DFT-PBEsol run on TaW2Mo in Immm, at 4 GPa finished: volume = 15.8 Å³/atom